Computed values

the aqueous oxidation of the Si-Ge bond of SiH3-GeH3 (a cluster model of SiGe) by ClO⁻, 3 further explicit waters, etchant at 1 mol/L, one-step oxidation by ωB97M-V/C-PCM//B3LYP-D4 (remark: this method missed its lab check; the change with temperature is unreliable; only the oxidant's O transfer was searched, and its Cl transfer may be much faster; ωB97M-V's barriers for Ge and SiGe are far above those from measured etch rates) → common logarithm of the transition-state theory (TST) rate per bond per second in 1 molar etchant at 80 °C 2.7
diamond (C), O$_{C}$, total magnetic moment 1 μB for q = -1 and 0 μB for q = -2 by DD-r2SCAN (remark: such values missed their lab check) → E$_{rel}$ (q = -1, from the q = -2 geometry) 0.15 eV, mean number of phonons emitted (Huang–Rhys factor) on relaxing in charge state -1 from the charge -2 geometry 2.2, effective mode energy in charge state -1, one-dimensional -1/-2 configuration coordinate 67 meV, E$_{rel}$ (q = -2, from the q = -1 geometry) 0.18 eV, mean number of phonons emitted (Huang–Rhys factor) on relaxing in charge state -2 from the charge -1 geometry 2.7, effective mode energy in charge state -2, one-dimensional -1/-2 configuration coordinate 68 meV
bilayer of SnSSe (S-Sn-Se from the bottom) on GaSe midway between AbbA BcA and AbbA CaB stacking, registry given bottom first, anions in caps, strained to a shared lattice constant a by HSE06-D3(BJ) on r2SCAN+rVV10 geometries (remark: not checked against measurements; sensitive to the layer spacing, which this method didn't relax) → E − E(AbbA BcA) 28.03 meV per unit cell
adsorbate-free Ru(0001), band of the antisymmetric N-C stretch of CH3 bonded to N (mixed with the rock of CH3 bonded to N; the higher in wavenumber of 2 such; 4 modes per cell) at the reacting site after the step Ta(NMe2)5 → Ta(NMe2)4* + NMe2*, cell area 1.0 nm² by r2SCAN+rVV10 (remark: the product may have lower forms) → average bond length for the stretching mode 1.454 Å, Cartesian force constant of the bonded pair projected onto the bond axis 19.1 eV/Å², share of the assigned vibration in the band 63 %
one vanadium atom on an unsupported GaSe monolayer with one selenium vacancy on the upper side by r2SCAN+rVV10 (remark: not checked against measurements; a trap on the path costs more to leave; from below, a trap on the path costs more to leave; assumes that the spin changes freely; leaving the opening costs more) → E$_{a}$ for penetration of the sheet from above, from the landing site 1.68 eV, penetration barrier from below, relative to the landing site 0.72 eV
aqueous Si(OH)$_{2}$F-OSiH$_{3}$ + HF reaction (Si–O cleavage, SiO$_{2}$ cluster model), microsolvated with 1 extra H2O, 1 mol·L⁻¹ etchant, associative (via adduct) by ωB97M-V/SMD//B3LYP-D4 (remark: this method missed its lab check) → G$_{rel}$ of the reactant complex (RC) at 25 °C, with the infinitely separated reactants set to zero 20.8 kJ mol⁻¹, relative Gibbs free energy of TS1 (Si-F bond forming and 2 H transfers, 25 °C, separated reactants set to zero) 54.6 kJ mol⁻¹, ΔG for forming the first intermediate, an adduct, from the separate reactants at 25 °C 16.2 kJ mol⁻¹, Gibbs free energy change from the isolated reactants to the second transition state (involving 2 H transfers) at 25 °C 57.4 kJ mol⁻¹, ΔG of the second intermediate vs. separated reactants (adduct, 25 °C) 33.0 kJ mol⁻¹, product-complex free energy at 25 °C, referenced to the free reactants 10.8 kJ mol⁻¹
HfF$_{4}$(100) surface, ligand transfer F* + AlH(CH3)2 → H* + AlF(CH3)2, which hands H to a top Hf atom (originally bonded to 6 F), 1.52 nm² surface cell by HSE06-D3(BJ)//r2SCAN+rVV10 (remark: not checked against measurements) → pre-reaction adsorption energy, negative for a bound state -1.85 eV, reaction energy from the separated reactants to the separated products 0.41 eV, reaction energy from the separated reactants to the adsorbed products, before desorption -1.56 eV, reaction energy of the product desorption step 1.97 eV
amorphous In-Ga-Zn oxide (In:Ga:Zn = 1:1:4), Zn atom (bonded to 4 O; 3.70 Å from the defect) at an O vacancy (charge 0; the missing O was bonded to 2 Ga and 2 Zn; nearest metals Ga at 1.5 Å, Ga at 1.6 Å, Zn at 2.5 Å, Zn at 2.8 Å and Zn at 3.3 Å) by LAK on r2SCAN geometries (remark: such values missed their lab check; a learned potential made the glass; includes a lasting rearrangement of the glass) → zinc-67 quadrupolar coupling C_Q 14.9 MHz
H at an O vacancy site in amorphous In Si oxide with In and Si in the atomic ratio 14:1, E$_{F}$ at the conduction band edge, referenced to half the total energies of O$_{2}$ and H$_{2}$ by hybrid DFT (HSE06) (remark: a learned potential made the glass; not checked against measurements) → σ of the defect formation energy E^f over all sampled sites for q = +1 0.49 eV
YAG (Al$_{5}$O$_{12}$Y$_{3}$) (space group Ia$\bar{3}$d), Rh$_{Y}$ by DD-RSH-CAM (remark: this charge state isn't settled) → shortest Rh–O separation, defect charge +4 1.95 Å, off-center displacement of Rh (charge state +4) 0.53 Å, shortest Rh–O separation, defect charge +3 1.95 Å, off-center displacement of Rh (charge state +3) 0.50 Å
GaAs(110) surface carrying 4.4 adsorbed hydrogen atoms per nm², with no adsorbates beforehand, 1.35 nm² surface cell by r2SCAN+rVV10 (remark: from a provisional projection) → ICOHP_avg,before of retained Ga–As back bonds for surface Ga that ends up bonded to 1 added H -5.45 eV, post-modification mean ICOHP of surviving back bonds to As at surface Ga bonded to 1 added H -4.81 eV
H diffusion along the coincidence interface of Mo(110) with Si-terminated 3C-SiC(111), domain-matched at 6:5 surface unit cells, 19.5° twist, SiC carrying strains of 2.3% and 0.2% by RPBE (remark: the same calculation in r2SCAN missed its lab check; an idealized interface) → Q = E$_{f}$ + E$_{m}$ along [$\bar{1}$11] (E$_{f}$ = 0 if no defect must form) 0.46 eV, Q = E$_{f}$ + E$_{m}$ along [1$\bar{1}$2] (E$_{f}$ = 0 if no defect must form) 0.46 eV, activation energy difference relative to bulk diffusion, along the easiest direction 0.30 eV, effective boundary activation energy with segregation, Q$_{gb}$ + E$_{seg}$, minus the bulk activation energy (lowest-Q direction) -0.41 eV